DFT results

We ran PBEsol on B2Al3N4P [I-4m2] and found that its ΔE_f is -0.99 eV atom⁻¹.